Calculations on Ni incorporated on the Zr sublattice in monoclinic ZrO2 (charge -1, spin 1/2, about C1 symmetry, nucleus: O with 3 Zr at 2.10 to 2.21 Å and 1 Ni at 2.17 Å, 2.17 Å from the atom with the most spin) with DD-PBE0 on HSE06 geometries yield an isotropic ¹⁷O hyperfine constant A_iso of -45.8 MHz, an electron–nuclear dipolar coupling constant T for ¹⁷O (A∥ = A_iso + 2T) of -10.6 MHz, a quadrupolar coupling constant χ of oxygen-17 of -1.70 MHz and a local spin population from Voronoi analysis of 0.061 electrons.
With HSE06 ΔSCF on r2SCAN+rVV10 geometries, we obtain for a C atom (bonded to 2 H, C and S) of intact adsorbed EtSH on bare (10-10) face of GaN (surface concentration Γ = 1.01 nm⁻²) (remark: not checked against measurements; at best metastable, as a reacted form is lower) a C 1s BE shift from C bonded to 2 H, C and S in gaseous EtSH of -0.39 eV.
Calculations on the reaction Al(C2H5)3* → Al(C2H5)2* + C2H5* on Al-terminated RuAl(100) precovered with 1.9 chd per nm² (1.61 nm² cell, chd: 1,3-cyclohexadiene) with optB88-vdW//rev-vdW-DF2 (remark: the same calculation in rev-vdW-DF2 missed its lab check on clean surfaces' barriers; the barrier may be too high, as the path starts above the reactants' lowest state; the clean surface's cell may differ in width) yield a TS energy shift, covered minus clean surface, gas-referenced of 0.06 eV.
With ωB97X-D3(BJ), we obtain for the gas-phase ligand exchange YCl3 + AlH(CH3)2 → YHCl2 + Al(CH3)2Cl a distance between the newly bonded Y and H atoms in the first product of 1.97 Å, a BO_Mayer(Y–H) of the new bond in product 1 of 0.95, a Hirshfeld partial charge on the Y atom of the first product of 0.86 e, a length of the newly formed Al–Cl bond in the second product of 2.11 Å, a MBO of the newly formed Al–Cl bond in product 2 of 1.14 and an Al Hirshfeld charge (product 2) of 0.58 e.
With BEEF-vdW on rev-vdW-DF2 geometries, we obtain for an ordered monolayer of the sulfonic acid C8H18O3S (R-SO3H → RSO3* + H*, R = octyl, H* on a surface anion) on bare rutile TiO2(110) (remark: not checked against measurements; sensitive to the slab's thickness; a small difference, which magnifies errors) a grafting energy per additional molecule between grafting densities of 2.61 and 3.49 nm⁻² (negative = favourable) of -1.2 eV.
With DFT-r2SCAN, we obtain for an As dangling bond (backed by three Ga) with added F near the interface of HfO2 on GaAs(110) (0.9 Å into the GaAs from interface 1, the upper (110) face of GaAs against HfO2) (remark: one site in one model; the site was built around H, so may be tight; a lower structure may be missing; the passivant doesn't stay bonded at the defect; the defect moves or rebonds away from this site; not checked against measurements) a ΔE(passivation) with F2 molecules as the source or sink of atoms, for εF at midgap in GaAs (negative values exothermic) of -4.23 eV and a reaction energy for defect + HF → passivated defect + 1/2 H2 (negative if exothermic), Fermi level at midgap of GaAs of -1.42 eV.
Calculations on TS-2 of aqueous F⁻ attack cleaving the Si–Si bond in SiH2(SiH3)-SiH3, a silicon cluster model (4 further explicit waters, etchant at 1 mol/L, associative path; at this point: Si-O forms and Si-Si breaks) with ωB97M-V/SMD//B3LYP-D4 yield a WBI of the Si–Si bond to the leaving group of 0.03, an IAO partial charge of the central Si of 0.88 e and an IAO partial charge of the leaving silicon atom of -0.26 e.
Calculations on Mn incorporated on the Zn sublattice in sphalerite ZnTe (most stable geometry for each charge state) with DD-r2SCAN (remark: not checked against measurements) yield an isotropic elastic dipole in charge state 0 (positive for lattice expansion) of 2.3 eV.
Calculations on interstitial As in 3R-MoS2 (space group R3m) with G0W0 from r2SCAN + r2SCAN+rVV10 relaxation energies (remark: a lower state may be missing; a charge may not be stable; not converged with the cell's size; not checked against measurements) yield a (+/2+) CTL above the VBM of 0.31 eV.
Calculations on the recoil ejection of ZnCl from the surface of initially bare amorphous InGaZnO4, then modified (added HCl: 7.7 per nm²) (kick along the outward normal to the group ZnCl as a whole with ligands that it shared with its neighbours, which has 1 Zn-O, 2 Zn-Cl and 1 Cl-Zn bonds to the surface and whose Zn lies 0.91 Å below the highest atom, 1.16 nm² cell at 0 K) with r2SCAN molecular dynamics (remark: not checked against measurements; may be off, as the trajectory didn't conserve energy well; a learned potential made the glass) yield an outward translational energy of desorbed ZnCl2 (estimated, 5.208 eV recoil) of 0.09 eV.
Calculations on the reaction Mo(N(CH3)2)4* → Mo(N(CH3)2)3* + N(CH3)2* on Si-terminated tetragonal MoSi2(112) precovered with 4.8 CH3 per nm² (1.65 nm² cell) with optB88-vdW//rev-vdW-DF2 (remark: the same calculation in rev-vdW-DF2 missed its lab check on clean surfaces' barriers; the surface itself rearranges; the layer rearranges into a higher form than its reference, and a lower one may exist; DFT didn't follow the whole path) yield an activation energy (Ea) relative to the adsorbed reactant state of 2.29 eV and a transition-state energy relative to the gas-phase reactant of 1.27 eV.
With r2SCAN on HSE06 geometries, we obtain for the vacancy–Ge complex (V_Al–Ge_Al) in wurtzite AlN (space group P63mc) (charge 0, spin 1, about C1 symmetry, nucleus: N with 3 Al at 1.87 Å, 3.47 Å from the atom with the most spin) an e²Qq/h (¹⁴N) of 4.77 MHz and a local spin population from Voronoi analysis of 0.723 electrons.
With DFT-HSE06, we obtain for N on O's site next to interstitial Li in monoclinic HfO2 (space group P21/c) (charge +1, spin 1/2, on the O site with 3 Hf at a mean 2.08 Å, about C1 symmetry, nucleus: O with 3 Hf at 2.05 to 2.14 Å, 2.81 Å from the atom with the most spin) (remark: this charge is never the stable one) a p-projected spin magnetization within the atom's PAW sphere of 0.026 electrons.
Calculations on the reaction Ru(acac)2(CO)2* → Ru(acac)2(CO)* + CO* on Ru(10-15) precovered with 4.1 CH3 per nm² (1.69 nm² cell, acac: acetylacetonate) with optB88-vdW//rev-vdW-DF2 (remark: the same calculation in rev-vdW-DF2 missed its lab check on clean surfaces' barriers) yield an activation energy (Ea) relative to the adsorbed reactant state of 0.08 eV.
Calculations on monoclinic (P21/c) Hf0.5Zr0.5O2 with Al on 6.25% of the cation sites and Cl on 3.12% of the anion sites (stress-free, one quasi-random Hf15Zr15Al2O62Cl2 cell) with DFT-PBEsol yield a mean static dielectric constant at fixed strain of 19.4, a lowest principal low-frequency permittivity at constant strain, electronic plus ionic of 16.4, an intermediate principal clamped static permittivity ε^S of 20.1 and a largest principal static dielectric constant at fixed strain of 21.6.
Calculations on the ligand transfer F* + HI → I* + HF, which hands I to a top Al atom (originally bonded to 5 F) on α-AlF3(11-20) surface (cell area 1.39 nm²) with rev-vdW-DF2//r2SCAN+rVV10 (remark: not checked against measurements) yield a binding energy of the reactant on the surface before reaction (negative if bound) of -0.50 eV, a reaction energy at infinite separation of both reactants and products of 0.38 eV, a reaction energy before product desorption, relative to the separated reactants of -0.53 eV and an energy of the desorbed gaseous product relative to its adsorbed state of 0.91 eV.
With DD-r2SCAN + one-dimensional multiphonon theory with HSE06 coupling, we obtain for Fe incorporated on the Hf sublattice in zircon-type HfSiO4 (total magnetic moment 7 μB for q = +1 and 6 μB for q = 0, metastable configuration at q = +1) (remark: the spin is unsure; from an extrapolated curve; near or past the s-wave limit, so it only shows fast capture; such values missed their lab check badly, and real capture can be far faster) a direct multiphonon hole capture cross-section at 300 K, charge state 0 of 1.2e-13 cm².
With r2SCAN+rVV10, we obtain for the band of the bend of OH bonded to Ge (one mode per cell) at the reacting site before the step Ge-O-H* + Hf(NMe2)4 → Ge-O-Hf(NMe2)3* + HNMe2 (earlier: GeCl4 binds at O-H and loses Cl as HCl, then H2O replaces the grafted group's Cl with OH, releasing HCl (three times)) on (101) surface of α-cristobalite SiO2 with 4.9 Q³ silanols/nm² (simulation cell of 1.6 nm²) (remark: not checked against measurements) an out-of-plane IR intensity per cell of 4.3 km/mol.
Calculations on the H–vacancy complex (H_i–V_C) in diamond (C) (total spin moment of 1 μB in the 0 charge state and 2 μB in the -1 charge state) with HISS (remark: may be a broken-symmetry spin state; such values missed their lab check) yield a Franck–Condon shift dFC in charge state 0, from the geometry of charge state -1 of 0.14 eV, a S (q = 0, from the q = -1 geometry) of 1.6, an effective vibrational quantum ħΩ at charge 0 along the generalized coordinate Q between charge states 0 and -1 of 85 meV, a Franck–Condon shift dFC in charge state -1, from the geometry of charge state 0 of 0.13 eV, a S (q = -1, from the q = 0 geometry) of 1.5 and an effective vibrational quantum ħΩ at charge -1 along the generalized coordinate Q between charge states 0 and -1 of 84 meV.
With DFT-r2SCAN, we obtain for interstitial H in non-crystalline In-Hf oxide of metal ratio In:Hf = 5:1 (q = -1, O–H group with O–In = 2.29, 2.32, 2.33 Å and H···O = 1.95 Å to the next O) (remark: a learned potential made the glass; this method's wavenumbers just missed their lab check) a harmonic O–H stretch wavenumber of 3444 cm⁻¹, an O-H bond length of 0.982 Å and a Bader atomic charge of H of 0.59 e.
With r2SCAN ΔSCF, we obtain for an O atom (of a hydroxyl; neighbours Ga at 1.88 Å (which has 5 O), Ga at 1.98 Å (5 O); H at 0.969 Å; 0.97 Å from the defect) at interstitial H (charge -1; as a hydroxyl; nearest metals Ga at 2.3 Å, Ga at 2.3 Å, Zn at 2.8 Å, Zn at 3.0 Å and In at 3.0 Å) in amorphous indium gallium zinc oxide with an atomic ratio of In:Ga:Zn = 1:2:1 (remark: a learned potential made the glass; metals trap two of the electrons, and in HSE06 such forms are almost never as stable as charge +1; includes a lasting rearrangement of the glass; without the cell's charged background, about 0.2 eV higher per unit of positive charge) a core-electron binding energy shift ΔCEBE of O 1s from the O mean in the defect-free film of 0.67 eV.
Calculations on the gas-phase protolysis TaBr2I3 + HI → TaBrI4 + HBr with r2SCAN-D4//ωB97X-D3(BJ) (remark: the same calculation in ωB97M-V missed its lab check on transition metals' reaction enthalpies) yield an enthalpy change of the reaction at 298 K of 16.5 kJ/mol.
With r2SCAN+rVV10//rev-vdW-DF2, we obtain for the reaction cyclo[C(CH2)CCHCHCH]* → cyclo[C(CH)CCHCHCH]* + H* on Si-terminated PtSi(011) (axes b < a < c) precovered with 15.8 Si per nm² (A = 1.58 nm²) (remark: the same calculation in rev-vdW-DF2 missed its lab check on clean surfaces' barriers; the surface itself rearranges; the layer rearranges into a lower form than its reference; an adsorbed state may be short-lived; the layer rearranges into a higher form than its reference, and a lower one may exist; the search may have missed a lower arrangement of the layer) an Ea,rev (from separately adsorbed products) of 1.01 eV.
Calculations on a loss peak (mostly the N-H stretch of hydrogen-bonded NH2 bonded to Hf and Si; the lower in wavenumber of 2 such) in the infrared difference spectrum (after less before, reacting groups only, field normal to the surface, 20 cm-1 line width) of the step N-HfCl2(NH2)* + NH3 → N-HfCl(NH2)2* + HCl (earlier: HfCl4 binds at N-H and loses Cl as HCl, then NH3 replaces the grafted group's Cl with NH2, releasing HCl) on β-Si3N4(0001) with NH2 and NH coverages of 6.0 and 6.0 nm⁻² (simulation cell of 1.5 nm²) with r2SCAN+rVV10 (remark: such values missed their lab check in r2SCAN+rVV10; the product may have lower forms) yield a harmonic wavenumber of 3196 cm⁻¹.